chlorinated monoclinic HfO2(-111), with 9.2 Cl per nm², reaction Hf* + 4 Cl* + HI(g) → Hf vacancy + HfCl3I(g) + HCl(g) at a top Hf atom (originally bonded to 4 O and 3 Cl), 1.31 nm² cell | ωB97M-V//r2SCAN+rVV10 (remark: r2SCAN+rVV10 missed its lab check on which materials etch; includes the strain of a crowded layer; may include a rearrangement of the surface) | overall reaction energy per atom removed: 1.92 eV
amorphous Al2O3 with 7.2 F per nm², reaction Al* + 3 F* + pyridine(g) → Al vacancy + AlF3(py)(g) (py = pyridine) at a top Al atom (originally bonded to 2 O and 2 F), 1.11 nm² cell | rev-vdW-DF2//r2SCAN+rVV10 (remark: not checked against measurements; one patch of a glass that a learned potential made; the surface is metastable, as it has a lower form) | overall reaction energy per atom removed: 0.92 eV
(0001) surface of LaF3, reaction La* + 3 F* + 3 SiBr4(g) → La vacancy + LaBr3(g) + 3 SiFBr3(g) at a top La atom (originally bonded to 9 F), 1.33 nm² supercell | RPBE//r2SCAN+rVV10 (remark: r2SCAN+rVV10 missed its lab check on which materials etch) | overall reaction energy per atom removed: 1.87 eV
(10-14) surface of CoCl2, reaction Co* + 2 Cl* + 2 CH4(g) → Co vacancy + Co(CH3)2(g) + 2 HCl(g) at a top Co atom (originally bonded to 5 Cl), 1.49 nm² supercell | HSE06-D3(BJ)//r2SCAN+rVV10 (remark: r2SCAN+rVV10 missed its lab check on which materials etch) | overall reaction energy per atom removed: 7.02 eV
amorphous AlOF, reaction Al* + 3 F* + SiBr4(g) → Al vacancy + AlF2Br(g) + SiFBr3(g) at a top Al atom (originally bonded to 4 F and 2 O), in a rebuilt form of the surface, 1.39 nm² cell | rev-vdW-DF2//r2SCAN+rVV10 (remark: r2SCAN+rVV10 missed its lab check on which materials etch; one site of one small amorphous model) | overall reaction energy per atom removed: 4.43 eV
bulk ZrF4 (space group C2/c), etch reaction ZrF4(s) + H2(g) → ZrHF3(g) + HF(g) | ωB97M-V//r2SCAN+rVV10 (remark: only r2SCAN+rVV10 has a lab check's verdict) | overall reaction energy per atom removed: 4.73 eV
(100) surface of β-ZrF4, reaction Zr* + 4 F* + 4 SiCl4(g) → Zr vacancy + ZrCl4(g) + 4 SiFCl3(g) at a top Zr atom (originally bonded to 6 F), 1.54 nm² supercell | RPBE//r2SCAN+rVV10 (remark: r2SCAN+rVV10 missed its lab check on which materials etch) | overall reaction energy per atom removed: -0.23 eV
ZnCl2 (bulk) (space group Pna21), etch reaction ZnCl2(s) + CH3CN(g) → ZnCl2(CH3CN)(g) | rev-vdW-DF2//r2SCAN+rVV10 (remark: only r2SCAN+rVV10 has a lab check's verdict) | overall reaction energy per atom removed: 0.77 eV
α-AlF3(01-12) at its fivefold site, reaction Al* + 3 F* + 2 SiI4(g) → Al vacancy + AlFI2(g) + 2 SiFI3(g) at a top Al atom (originally bonded to 5 F), 1.92 nm² cell | ωB97M-V//r2SCAN+rVV10 (remark: r2SCAN+rVV10 missed its lab check on which materials etch) | overall reaction energy per atom removed: 4.96 eV
NiCl2(10-14), reaction Ni* + 2 Cl* + 2 CH3OH(g) → Ni vacancy + Ni(OCH3)2(g) + 2 HCl(g) at a top Ni atom (originally bonded to 5 Cl), 1.44 nm² cell | HSE06-D3(BJ)//r2SCAN+rVV10 (remark: r2SCAN+rVV10 missed its lab check on which materials etch) | overall reaction energy per atom removed: 4.86 eV
Ru(0001) (one adatom), reaction Ru* + 2 HCl(g) + 2 CO(g) → RuCl2(CO)2(g) + H2(g) at the added Ru atom (originally bonded to 3 Ru), 1.57 nm² supercell | RPBE//r2SCAN+rVV10 (remark: not checked against measurements; its electronic state is in doubt) | overall reaction energy per atom removed: -2.46 eV
HfF4 (bulk) (space group C2/c), etch reaction HfF4(s) + CH3CN(g) → HfF4(CH3CN)(g) | HSE06-D3(BJ)//r2SCAN+rVV10 (remark: only r2SCAN+rVV10 has a lab check's verdict) | overall reaction energy per atom removed: 1.59 eV
Ga2O3 (bulk) (space group C2/m), etch reaction 1/2 Ga2O3(s) + 3 Hacac(g) → Ga(acac)3(g) + 1.5 H2O(g) | RPBE//r2SCAN+rVV10 (remark: only r2SCAN+rVV10 has a lab check's verdict) | overall reaction energy per atom removed: -0.11 eV
(110) surface of NiF2, reaction Ni* + 2 F* + HCl(g) → Ni vacancy + NiFCl(g) + HF(g) at a top Ni atom (originally bonded to 5 F), 1.20 nm² supercell | r2SCAN+rVV10 (remark: this method missed its lab check on which materials etch) | overall reaction energy per atom removed: 5.07 eV
bare wurtzite ZnO(10-10), reaction Zn* + 2 Hacac(g) → Zn vacancy holding 2 H + Zn(acac)2(g) at a top Zn atom (originally bonded to 3 O), 1.34 nm² cell | HSE06-D3(BJ)//r2SCAN+rVV10 (remark: r2SCAN+rVV10 missed its lab check on which materials etch) | overall reaction energy per atom removed: -0.82 eV
bulk ZnF2 (space group P42/mnm), etch reaction ZnF2(s) + 2 C2H6(g) → Zn(C2H5)2(g) + 2 HF(g) | RPBE//r2SCAN+rVV10 (remark: only r2SCAN+rVV10 has a lab check's verdict) | overall reaction energy per atom removed: 3.23 eV
MgCl2 (bulk) (space group R-3m), etch reaction MgCl2(s) + H2O(g) → MgCl(OH)(g) + HCl(g) | rev-vdW-DF2//r2SCAN+rVV10 (remark: only r2SCAN+rVV10 has a lab check's verdict) | overall reaction energy per atom removed: 3.21 eV